crystal; symmetry; system; functional; remark; result
amorphous ternary oxide containing indium and gallium in a mole ratio of 1 to 2; -; "In atom (bonded to 5 O; 3.93 Å from the defect) at interstitial H (charge -1; as H on metal; nearest metals Ga at 1.6 Å, In at 1.9 Å, Ga at 2.9 Å, Ga at 3.3 Å and In at 3.6 Å)"; HSE06 on r²SCAN geometries; "such values missed their lab check, which had only other elements; a learned potential made the glass; usually not the lowest form at this charge"; ¹¹⁵In C_Q -239 MHz
m-HfO2(-111), bare before treatment, with S on O sites at 0.8 nm⁻²; -; recoil ejection of Hf from the surface, kick along the outward normal to the Hf atom, which has 5 Hf-O and 1 Hf-S bonds to the surface and lies 1.13 Å below the highest atom, 1.31 nm² cell at 0 K, one trajectory after a recoil of 17.93 eV, the departing fragment being the kicked atoms with any ligands that hung on them, less any that have broken away; r²SCAN molecular dynamics; -; "peak binding force on the escaping fragment 7.41 eV/Å; rise of the departing fragment at the greatest force 2.58 angstrom"
a 2-atom Fe cluster on bare GaN(10-10); -; lowest form found, unreacted with the surface; rev-vdW-DF2; the same calculation in r2SCAN+rVV10 missed its lab check; "excess energy per atom relative to the bulk metal 1.68 eV; Eb = (E_slab + n E_atom − E_cluster/slab)/n 3.35 eV"
the reaction Mo(NH2)Cl5* + H* → Mo(NH2)Cl4* + HCl* on Mo/N-terminated β-Mo2N(001); -; -; RPBE//rev-vdW-DF2; "a much lower path may exist; only an estimate, as no saddle converged"; activation energy Ea (reference: reactants adsorbed separately) 1.20 eV
amorphous ternary oxide containing indium and zinc in a mole ratio of 1 to 5; -; "O atom (neighbours Zn at 1.95 Å (which has 4 O), Zn at 1.96 Å (4 O), Zn at 2.15 Å (4 O), In at 2.18 Å (6 O); 2.9 Å from the defect) at an O vacancy holding one H (charge +1; as H on metal; the missing O was bonded to 2 In and 2 Zn; nearest metals Zn at 2.0 Å, Zn at 2.0 Å, In at 2.2 Å, In at 2.9 Å and Zn at 3.2 Å)"; r2SCAN; "such values missed their lab check; a learned potential made the glass; the sign means little, as η is near 1"; "¹⁷O quadrupole coupling constant (C_Q) 1.55 MHz; electric field gradient asymmetry parameter 0.77"
dissociation of adsorbed (CH3)2NNH2 to adsorbed N(CH3)2 and NH2 on the Ir(111) surface with CH2CHCH2 preadsorbed at a coverage of 2.9 nm⁻²; -; 1.03 nm² cell; rev-vdW-DF2; "this method missed its lab check on clean surfaces' barriers; the layer rearranges into a higher form than its reference, and a lower one may exist"; "activation energy from the adsorbed reactant 0.20 eV; ETS(covered) − ETS(clean), both relative to the gas phase 0.74 eV"
Cu_Ta in ε-TaN(10-11) (N termination, site depth 0.9 Å); -; -; rev-vdW-DF2; -; shortest Cu–Ta distance 2.66 angstrom
Si/Ti-terminated TiSi(210) with one Ti atom 0.8 Å below the surface replaced by Rh; -; axes b < c < a; RPBE on rescaled rev-vdW-DF2 geometries; the same calculation in rev-vdW-DF2 missed its lab check on pure metals; "substitution energy of Rh for Ti relative to bulk Rh and bulk Ti 0.39 eV; energy of segregation from the corresponding site 5.1 Å deep to this site (negative if favorable) -0.71 eV"
amorphous ternary oxide containing gallium and zinc in a mole ratio of 5 to 1; -; "H atom (neighbours Zn at 1.73 Å (which has 3 O), Ga at 1.81 Å (3 O); nearest O at 2.55 and 2.77 Å) at an O vacancy holding one H (charge 0; as H on metal; the missing O was bonded to 2 Ga and 1 Zn; nearest metals Ga at 1.6 Å, Ga at 1.9 Å, Zn at 2.3 Å, Ga at 3.0 Å and Ga at 3.3 Å)"; HSE06 on r²SCAN geometries; "a learned potential made the glass; this form is never the stable one in HSE06"; Ns↑ − Ns↓ in the atom's PAW sphere 0.068 electrons
interstitial H in amorphous In-Mg oxide (In:Mg = 5:1); -; 145-atom sample no. 5; r²SCAN + transition-state theory; "a learned potential made the glass; not checked against measurements"; "proton-to-deuteron diffusion coefficient ratio at 100 °C 1.1; proton-to-deuteron diffusion coefficient ratio at 200 °C 1.1; proton-to-deuteron diffusion coefficient ratio at 300 °C 1.3; proton-to-deuteron diffusion coefficient ratio at 400 °C 1.3"
amorphous multicomponent oxide with In, Ga and Zn cations in a mole ratio of 3:2:1; -; O atom (bonded to 1 In, 2 Ga and 1 Zn at 1.86 to 2.22 Å), defect-free, quenched sample 4; r²SCAN with semicore states; "such values missed their lab check; a learned potential made the glass"; ¹⁷O quadrupole coupling constant (C_Q) 2.54 MHz
hexagonal MoSi2(10-11), Si-terminated, with one Si at 4.5 Å depth replaced by Ag; -; -; rev-vdW-DF2; this method missed its lab check on pure metals; substitution energy of Ag for Si relative to bulk Ag and bulk Si 2.42 eV
aqueous cleavage of the Si-O bond of Si(OSiH3)2(O⁻)-OSiH3 (a cluster model of SiO2 in an alkali) by OH⁻; -; 3 further explicit waters, etchant at 1 mol/L, associative path; ωB97M-V/C-PCM//B3LYP-D4; "this method missed its lab check; the change with temperature is unreliable; continuum solvation is poor at so high a charge"; log10 of the per-bond transition state theory rate in s⁻¹ at 80 °C in 1 M etchant -0.2
Si0.5Ge0.5(100) 2×1 with a single F bonded to each dimer atom; -; etch step (*GeF)(*Si)2SiF + F(g) → (*Si)2SiF2 + *GeF• (F• breaking the Si-Ge dimer bond, from the Si side), at a site where one Si atom starts bonded to F at 1.59, Si at 2.35, Si at 2.36, Ge at 2.47 Å, 1.22 nm² cell; rev-vdW-DF2//r²SCAN+rVV10; "not checked against measurements; one random arrangement of the alloy"; reaction energy ΔEr from the isolated reactants to the product -4.67 eV
CO on an initially clean (100) surface of TiC; -; coverage 0.82 per nm², intact; r²SCAN+rVV10; -; "net Bader charge of the adsorbate -0.59 e; adsorbate-induced work function change 0.13 eV"
amorphous multicomponent oxide with In, Ga and Zn cations in a mole ratio of 10:1:1; -; O atom (bonded to 3 In at 2.14 to 2.26 Å), defect-free, quenched sample 5; LAK on r²SCAN geometries; "such values missed their lab check; a learned potential made the glass"; ¹⁷O quadrupole coupling constant (C_Q) 3.36 MHz
gallium- and lutetium-codoped wurtzite AlN, with 4.17% and 4.17% of cation sites occupied, respectively; -; stress-free, one quasi-random Al44Ga2Lu2N48 cell, lowest unconstrained path found for polarization reversal in 48 formula units; HSE06 on r²SCAN+rVV10 geometries; not checked against measurements; activation barrier for ferroelectric switching 84.4 meV per formula unit
the reaction Co(CO)4* → Co(CO)3* + CO* on Si-terminated CoSi2(111) precovered with 5.4 CH3 per nm²; -; 1.12 nm² cell; rev-vdW-DF2; "this method missed its lab check on clean surfaces' barriers; the surface itself rearranges; only an estimate, as no saddle converged"; activation energy from the adsorbed reactant 0.34 eV
Ge at the Σ13 (31-40)[0001] STGB in hcp Ru; -; one solute atom per 0.83 nm²; PBEsol; only its sign in r2SCAN was checked against measurements; Rice-Wang ΔW_sep per solute, most favorable free-surface site on either side of the fracture (< 0 embrittling) -1.18 eV
α-SiO2(0001) (quartz) bearing 9.7 geminal Si-OH groups per nm²; -; ordered monolayer of the silanetriol C6H3F5O3Si (O-H* + R-Si(OH)3 → O-Si(OH)2R* + H2O, R = pentafluorophenyl), 3.25 molecules per nm², 2 per cell; rev-vdW-DF2; "this kind of calculation missed its lab check; the silanes aren't cross-linked; includes a rearrangement of the surface"; adlayer thickness from the outermost atom of the uncoated surface to that of the adsorbates, disregarding hydrogen 6.7 angstrom
β-Si3N4(0001) surface with 6.0 NH2/nm² and 6.0 NH/nm²; -; "reaction N-SiH2(NMe2)* + NH3 → N-SiH2(NH2)* + HNMe2 (co-reactant's ligand exchange; following N-H* + SiH2(NMe2)2 → N-SiH2(NMe2)* + HNMe2; the grafted Si is bonded to one NH of the surface), 1.50 nm² cell"; transition-state theory on rev-vdW-DF2//r²SCAN+rVV10; r2SCAN+rVV10 missed its lab check on barriers; "base-10 logarithm of the forward reaction rate (s⁻¹ per vacant site) for the gaseous reactant at 1 Torr and 100 °C -12.0; base-10 logarithm of the forward reaction rate (s⁻¹ per vacant site) for the gaseous reactant at 1 Torr and 200 °C -9.0; base-10 logarithm of the forward reaction rate (s⁻¹ per vacant site) for the gaseous reactant at 1 Torr and 300 °C -7.0; base-10 logarithm of the forward reaction rate (s⁻¹ per vacant site) for the gaseous reactant at 1 Torr and 400 °C -5.6; log_10 k(100 °C) for barrier crossing by the adsorbed reactant (k in s⁻¹) -7.3; log_10 k(200 °C) for barrier crossing by the adsorbed reactant (k in s⁻¹) -3.7"
(110) face of W carrying half a monolayer of O adatoms in threefold hollows with 2×1 periodicity, following adsorptive uptake of 3.5 Cl per nm²; -; 1.13 nm² cell; r²SCAN+rVV10; -; back-bond scission count per cell 0
cation-anion co-doped m-Hf0.5Zr0.5O2 (P21/c), Ta on 12.5% of cation sites, N on 6.25% of anion sites; -; stress-free, one quasi-random Hf14Zr14Ta4O60N4 cell; PBEsol; -; "average low-frequency dielectric constant at constant strain 20.7; lowest principal clamped static permittivity ε^S 17.0; intermediate principal component of the static permittivity tensor (clamped) 22.2; maximum principal value of the clamped static dielectric tensor (constant strain) 22.9"
bare non-crystalline InGaZnO4; -; "Cl atom (bonded to Ta; Cl-Ta 2.32 Å) of intact adsorbed TaCl5, coverage 0.86 per nm²"; PBEsol ΔSCF on r²SCAN+rVV10 geometries; "not checked against measurements; one small patch, and a learned potential made the glass; partly dissociated, with a bond stretched by over 18%; a bond of the surface opens"; Cl 2p3/2 chemical shift referenced to gas-phase TaCl5, mean of 5 Cl bonded to Ta -1.48 eV
amorphous In-Ga oxide (In:Ga = 2:1); -; "O atom (bonded to 2 In and 1 Ga; to 3 In and 1 Ga without the defect; 4.00 Å from the defect) at interstitial H (charge -1; as a hydroxyl; nearest metals In at 2.6 Å, In at 2.6 Å, Ga at 2.8 Å, Ga at 2.9 Å and In at 2.9 Å)"; r2SCAN; "not checked against measurements; a learned potential made the glass; it may ionize in a larger cell; metals trap two of the electrons, and in HSE06 such forms are almost never as stable as charge +1; includes a lasting rearrangement of the glass; without the cell's charged background, about 0.2 eV higher per unit of positive charge; with the core hole its sign may differ"; "O 1s BE shift (initial state only) vs. mean O BE of the defect-free film -0.20 eV; defect-induced initial-state shift in the O 1s binding energy of the same atom -0.10 eV"
O3 adsorbed on amorphous Ta2O5 with 4.7 OH per nm²; -; coverage 0.79 per nm², intact; r²SCAN+rVV10; "not checked against measurements; the gap nearly closes, so it's sensitive to the cell and method; one small patch, and a learned potential made the glass; the surface is metastable, as it has a lower form"; adsorption energy E_ads (negative = exothermic) -0.48 eV
TiSi2; Fddd; randomly placed Mg atoms on Ti sites, 2.9 per 100 lattice sites, or 9% of the Ti sites; PBEsol; -; "closest Mg···Mg contact 3.18 angstrom; d_min(Mg–Ti) 3.13 angstrom; d_min(Mg–Si) 2.59 angstrom; closest Ti···Ti contact 3.13 angstrom; d_min(Ti–Si) 2.47 angstrom; closest Si···Si contact 2.44 angstrom"
ligand swap between SiH[N(CH3)2]3 and Si2H6 in the gas phase, forming SiH2[N(CH3)2]2 + CH3N(CH3)SiH2SiH3; -; -; PW6B95-D3(BJ)//ωB97X-D3(BJ); not checked against measurements; H(TS) − H(separated reactants) at 298 K on the singlet (S = 0) surface 82.8 kJ/mol
a Si vacancy with added 4 H near the interface of HfO2 on Si(001); -; 3.1 Å into the Si from interface 1, the upper (001) face of Si against HfO2; HISS; "one site in one model; shallow levels aren't counted; its depth differs with its charge"; "preferred charge state for a Fermi level at the Si valence-band edge 2 e; stable charge state at the Si CBM 0.00 e"
interstitial F at the coincidence interface of Al3Sc(111) with Si-terminated 3C-SiC(111); -; most stable interstitial site, one solute atom per 1.16 nm², matched at 4:13 surface cells, rotated by 13.9°, SiC strained by 4.1% and 4.1%; r2SCAN; "not checked against measurements; an idealized interface, with no sites tried inside the SiC"; ΔE_seg (bulk interstitial reference in Al3Sc, negative = segregation favored) -1.10 eV
corundum (Al2O3); -; As at the O position, net spin 0 μB at charge +3 and 1 μB at charge +2, in a metastable form at charge +3; r2SCAN; "it has rearranged away from the named sites; one charge is never the lowest (negative U); such barriers missed their lab check, and real ones can be far lower"; "Marcus activation energy for electron capture by the defect in charge state +3 1.20 eV; classical hole-capture energy barrier from the crossing of the configuration-coordinate curves, initial charge +2 0.03 eV; activation barrier for capture of a hole at charge +2, Marcus model 0.00 eV"
gas-phase protolysis Mo((CH3)3CN)2Cl2 + N2H4 → Mo((CH3)3CN)2(NH2NH)Cl + HCl; -; -; ωB97M-V//ωB97X-D3(BJ); this method missed its lab check on transition metals' reaction enthalpies; "ΔrH(298 K) 37.7 kJ/mol; reaction Gibbs energy ΔrG at 100 °C and 1 bar 48.9 kJ/mol; reaction Gibbs energy ΔrG at 200 °C and 1 bar 51.6 kJ/mol; reaction Gibbs energy ΔrG at 300 °C and 1 bar 54.1 kJ/mol; reaction Gibbs energy ΔrG at 400 °C and 1 bar 56.4 kJ/mol"